DFT results

a Si vacancy near the interface of Al2O3 on 4H-SiC(0001), 5.9 Å into the 4H-SiC from interface 1, the Si face, (0001), of 4H-SiC against Al2O3, at a site bonded to 4 C by HSE06 (remark: one site in one model; this method missed its lab check) -> C-13 A_iso for the atom with the most unpaired spin in the -3 charge state 117.1 MHz
missing Si atom near the SiO2/4H-SiC(11-20) interface, 2.3 Å inside the 4H-SiC as measured from interface 1, site with 4 bonds to C by HSE06 (remark: one site in one model; the defect moves or rebonds away from this site; this method missed its lab check) -> C-13 A_iso for the atom with the most unpaired spin in the -1 charge state 119.4 MHz
C_O + H near the interface of amorphous HfO2 on amorphous InGaZnO4, 1.0 Å from interface 2 on the amorphous InGaZnO4 side by HSE06 (remark: one site in one model; the passivant doesn't stay bonded at the defect; this method missed its lab check) -> C-13 A_iso for the atom with the most unpaired spin in the +6 charge state 455.9 MHz